Al1 N1, Al-site Ti adjacent to N-site O, lowest-energy configuration for each charge state by DFT-HSE06 (remark: not checked against measurements) → algebraically smallest eigenvalue of P<sub>ij</sub>, the elastic dipole tensor, in the 0 charge state (positive if the crystal expands) 2.4 eV, P<sub>2</sub> (q = 0), elastic dipole tensor eigenvalue with P<sub>1</sub> ≤ P<sub>2</sub> ≤ P<sub>3</sub> (positive for expansion) 8.6 eV, largest principal value of the elastic dipole tensor in charge state 0 (positive for lattice expansion) 11.5 eV
cuprite Cu<sub>2</sub>O, interstitial Ni, lowest-energy structure on the migration pathway by DFT-r2SCAN (remark: a rival form or path lies close; the supercell may bias an open shell's anisotropy; a doubtful electronic state; not checked against measurements) → lowest of the three principal elastic dipole components, charge +1, Fermi level pinned to the VBM (positive = lattice dilation) 6.7 eV, intermediate principal value of the elastic dipole tensor (positive = expansive) for charge state +1, Fermi level at the VBM 6.9 eV, highest principal component of the elastic dipole tensor, P<sub>max</sub> (charge state +1, Fermi level at the valence band maximum, positive for expansion of the host) 7.3 eV